{"formula": "ordered Ga0.75Al0.25N", "sg": "P-43m, No. 215", "case": "+0.5% uniaxial strain along [111]", "xc": "PBEsol", "lowest optical phonon at the zone centre (negative if imaginary) [cm⁻¹]": 188.8, "mean electronic relative permittivity": 5.529, "long-wavelength refractive index (mean over directions)": 2.351, "birefringence (extraordinary less ordinary index)": 0.008}
{"formula": "LaSn3", "sg": "Pm-3m", "case": "on the lattice of LaPb3", "xc": "PBE", "lowest optical phonon at the zone centre (negative if imaginary) [cm⁻¹]": 38.17}
{"formula": "ordered Hf0.75Ti0.25S2", "sg": "P-4m2, No. 115", "xc": "MACE-MPA-0+D3(BJ) (machine-learned potential)", "lowest optical phonon at the zone centre (negative if imaginary) [cm⁻¹]": -31.10}
{"formula": "ScAlO3", "sg": "R3c, No. 161", "xc": "PBE", "lowest optical phonon at the zone centre (negative if imaginary) [cm⁻¹]": 227.3}
{"formula": "Ba3ZrSn2O9", "sg": "Cmmm", "xc": "MACE-MPA-0+D3(BJ) (machine-learned potential)", "lowest optical phonon at the zone centre (negative if imaginary) [cm⁻¹]": 77.80}
{"formula": "AuCuHgI4", "sg": "P222", "xc": "PBE", "lowest optical phonon at the zone centre (negative if imaginary) [cm⁻¹]": 19.17}
{"formula": "Fe5Co4Ni", "sg": "R-3m, No. 166", "xc": "EAM (force field)", "lowest optical phonon at the zone centre (negative if imaginary) [cm⁻¹]": 103.2}
{"formula": "Sc2YGa3N6", "sg": "Cm, No. 8", "xc": "MACE-MPA-0 (machine-learned potential)", "lowest optical phonon at the zone centre (negative if imaginary) [cm⁻¹]": -164.3}